Simulation summary

## orthorhombic V2FePt3 (Cmmm)
r2SCAN results
largest spin moment within a sphere: 3.15 μB

## monoclinic Mg3FeO4 (C2/m)
r2SCAN+U results
largest spin moment within a sphere: 3.42 μB

## orthorhombic Gd2HfO5 (Cmcm)
r2SCAN results
largest spin moment within a sphere: 6.83 μB
best other order less best altermagnet: -3.5 meV per magnetic atom

## orthorhombic NiRh2Ir (Pmmm)
r2SCAN results
largest spin moment within a sphere: 0.73 μB

## Ga2CrS4 (P-1)
r2SCAN+rVV10 results
largest spin moment within a sphere: 3.27 μB

## orthorhombic Sr2YFe2AlO7 (Ima2)
r2SCAN+U results
largest spin moment within a sphere: 3.28 μB
mean spin splitting in the top 1 eV of filled states: 0.009 eV
mean spin splitting in the bottom 1 eV of empty states: 0.004 eV

## orthorhombic NaNpBr4 (Imma)
r2SCAN+U results
largest spin moment within a sphere: 3.76 μB
mean spin splitting in the top 1 eV of filled states: 0.011 eV
mean spin splitting in the bottom 1 eV of empty states: 0.008 eV
best other order less best altermagnet: 0.0 meV per magnetic atom

## beta-NiUO4
r2SCAN+U results
largest spin moment within a sphere: 1.69 μB
best other order less best altermagnet: -3.8 meV per magnetic atom